DFT results

Within PBEsol, the band of the bend of OH bonded to Ge (the higher in wavenumber of 2 such; one mode per cell) at the reacting site after the step Ge-O-H* + HfCl4 → Ge-O-HfCl3* + HCl (earlier: GeCl4 binds at O-H and loses Cl as HCl, then H2O replaces the grafted group's Cl with OH, releasing HCl (three times)) on Q³ α-cristobalite SiO₂(101) surface (4.9 SiOH nm⁻²) (simulation cell of 1.6 nm²) (remark: such values missed their lab check in r2SCAN+rVV10; the product may have lower forms) is found to have a ν̃_harm of 1296 cm-1.